Calculated properties

When the (010) surface of Sc2In2AlN5 (scandium indium aluminum nitride) (Imm2) (4.6 Å thick film) is calculated with PBE, the mean distance to the nearest neighbour is 2.162 Å, the distance between the film's outermost nuclei is 2.615 Å and the shortest distance between two atoms is 2.009 Å. We ran PBE on a magnesium metasilicate(100) slab (C2/m) (6.3 Å thick film) and found that its mean distance to the nearest neighbour is 1.725 Å, its distance between the film's outermost nuclei is 5.852 Å and its shortest distance between two atoms is 1.634 Å. When a 2D form of CrTaTe4 (chromium tantalum telluride) (Pmn2_1) (1L) is calculated with rev-vdW-DF2, the mean distance to the nearest neighbour is 2.711 Å, the height between the outermost atoms is 3.673 Å, the lattice constant a is 3.688 Å and the lattice constant b is 6.414 Å. We ran PBEsol on the (100) surface of CeMn2Ge2 (cerium manganese germanide) (I4/mmm) (7.9 Å thick film) (remark: doubtful) and found that its mean distance to the nearest neighbour is 2.502 Å, its distance between the film's outermost nuclei is 6.178 Å and its shortest distance between two atoms is 2.351 Å. We ran PBEsol on a fcc elemental rhodium(110) slab (10.7 Å thick film) and found that its mean distance to the nearest neighbour is 2.592 Å, its distance between the film's outermost nuclei is 9.115 Å and its shortest distance between two atoms is 2.566 Å. We ran PBEsol on a potassium tetrafluorogallate(100) slab (I-4m2) (7.4 Å thick film) (remark: doubtful: the pseudopotential, basis or grid may have caused an error) and found that its mean distance to the nearest neighbour is 1.990 Å and its shortest distance between two atoms is 1.862 Å. We ran PBEsol on the (100) surface of AlBP2 (C2/m) (17.6 Å film) and found that its mean distance to the nearest neighbour is 2.005 Å, its distance between the film's outermost nuclei is 15.84 Å and its shortest distance between two atoms is 1.905 Å. When a 2D form of 2H-WSSe (thickness of 3 layers) is calculated with PBE+D3(BJ), the mean distance to the nearest neighbour is 2.453 Å, the height between the outermost atoms is 15.76 Å and the mean spacing of the layers is 6.248 Å. We ran PBEsol on a thin film exposing the (10-10) face of Pt-Al compound Pt2Al3 (roughly 11 Å in thickness, outermost Al sites occupied by Ga) and found that its mean distance to the nearest neighbour is 2.480 Å, its height between the outermost atoms is 9.631 Å and its distance from a replaced site to the nearest atom of the rest of the film is 2.481 Å. When the (100) surface of Mo-Pt compound MoPt (Pmma) (4.5 Å thick film) is calculated with PBE, the mean distance to the nearest neighbour is 2.621 Å, the distance between the film's outermost nuclei is 2.344 Å and the shortest distance between two atoms is 2.576 Å. When the (100) surface of Cs2CuNbSe4 (cesium copper niobium selenide) (Fddd) (4.3 Å thick film) is calculated with PBEsol, the mean distance to the nearest neighbour is 2.652 Å, the distance between the film's outermost nuclei is 3.947 Å and the shortest distance between two atoms is 2.282 Å. We ran PBE on the (100) surface of NaMnP (sodium manganese phosphide) (P4/nmm) (3.8 Å thick film) and found that its mean distance to the nearest neighbour is 2.458 Å, its distance between the film's outermost nuclei is 2.437 Å and its shortest distance between two atoms is 2.228 Å.